{"compound": "Rb4SSe", "space_group": "P4/mmm", "method": "MS-B86bl", "ΔEf [eV/atom]": -1.05}
{"compound": "AgIr2CuAl4", "space_group": "P4mm", "method": "vdW-DF-C09", "remark": "doubtful: it includes the strain energy of another functional's geometry", "ΔEf [eV/atom]": -0.50}
{"compound": "Ti2PdTe3Se3", "space_group": "R3", "method": "MS-PBEl", "remark": "doubtful: it includes the strain energy of another functional's geometry", "ΔEf [eV/atom]": -0.71}
{"compound": "Ti2Co", "space_group": "I4/mcm", "method": "PET-OMat-S (machine-learned potential)", "ΔEf [eV/atom]": -0.27}
{"compound": "Ag2LaYSe4", "space_group": "P2/m", "method": "DFT-PBEsol", "ΔEf [eV/atom]": -1.18}
{"compound": "Fe7Al2", "space_group": "P-3m1", "method": "PET-OMat-S (machine-learned potential)", "ΔEf [eV/atom]": -0.19}
{"compound": "Nb2Ir3Pt3", "space_group": "Fmmm", "method": "r2SCAN+D3(BJ)-ATM", "ΔEf [eV/atom]": -0.62}
{"compound": "Y2Ag2SeS3", "space_group": "Cm", "method": "PET-OMAD-S (machine-learned potential)", "ΔEf [eV/atom]": -1.33}
{"compound": "Hf2NbC2N", "space_group": "I4mm", "method": "DFT-r2SCAN", "ΔEf [eV/atom]": -1.27}
{"compound": "BaSrMg", "space_group": "Imma", "method": "DFT-PBEsol", "ΔEf [eV/atom]": 0.02}
{"compound": "half-Heusler NaMgP", "method": "WC", "ΔEf [eV/atom]": -0.55}
{"compound": "MoTi3CN", "space_group": "Amm2", "method": "DFT-HSE06", "ΔEf [eV/atom]": -0.91}
{"compound": "Ag2CdGeTe4", "space_group": "I-4", "method": "DFT-r2SCAN", "ΔEf [eV/atom]": -0.22}
{"compound": "L21 TaFe2Al", "method": "DFT (LDA)", "remark": "doubtful: it includes the strain energy of another functional's geometry", "ΔEf [eV/atom]": -0.53}
{"compound": "Ta4GeSi", "space_group": "I422", "method": "r2SCAN+rVV10", "ΔEf [eV/atom]": -0.47}
{"compound": "CaAl2Te4", "space_group": "P4/nbm", "method": "WC", "ΔEf [eV/atom]": -0.77}
{"compound": "HfNbGe2", "space_group": "Imm2", "method": "DFT-HSE06", "ΔEf [eV/atom]": -0.25}
{"compound": "Hf3ZrCN3", "space_group": "P4/mmm", "method": "BEEF-vdW", "ΔEf [eV/atom]": -1.53}
{"compound": "HfZr2Ti3Nb3Pd3", "space_group": "Cmm2", "method": "r2SCAN+rVV10", "ΔEf [eV/atom]": -0.33}
{"compound": "SrB2C2", "space_group": "P4/mbm", "method": "DFT-PBEsol", "ΔEf [eV/atom]": -0.30}
{"compound": "Sr3Ag2Zn2P4", "space_group": "P-3m1", "method": "AM05", "ΔEf [eV/atom]": -0.74}
{"compound": "MoTi3C2Si2", "space_group": "Pmm2", "method": "DFT-PBEsol", "ΔEf [eV/atom]": -0.29}
{"compound": "Hf2W3Mn", "space_group": "R-3m", "method": "optPBE-vdW", "ΔEf [eV/atom]": -0.17}
{"compound": "YRu2Ge2", "space_group": "I4/mmm", "method": "DFT-PBEsol", "ΔEf [eV/atom]": -0.67}
{"compound": "NbW4MoC6", "space_group": "P-6m2", "method": "DFT-HSE06", "remark": "doubtful: it includes the strain energy of another functional's geometry", "ΔEf [eV/atom]": -0.20}
{"compound": "LiMgTlO3", "space_group": "Imm2", "method": "rSCAN", "remark": "doubtful: it includes the strain energy of another functional's geometry", "ΔEf [eV/atom]": -1.85}
{"compound": "Ca2PtPd", "space_group": "P4/mmm", "method": "optB88-vdW", "remark": "doubtful: it relaxed to a cell whose proportions differ from the given one's by over 8%", "ΔEf [eV/atom]": -0.96}
{"compound": "TiPt5P", "space_group": "P4/mmm", "method": "MACE-MPA-0 (machine-learned potential)", "ΔEf [eV/atom]": -0.70}
{"compound": "HfS", "space_group": "F-43m", "method": "MACE-MPA-0 (machine-learned potential)", "ΔEf [eV/atom]": -0.87}
{"compound": "LuScIn2N4", "space_group": "Cmmm", "method": "DFT-PBEsol", "ΔEf [eV/atom]": -0.86}
{"compound": "Bi4As2Se3", "space_group": "P-3m1", "method": "r2SCAN+D3(BJ)", "ΔEf [eV/atom]": -0.23}
{"compound": "NaAlVO4", "space_group": "I-4", "method": "DFT-HSE06", "ΔEf [eV/atom]": -2.60}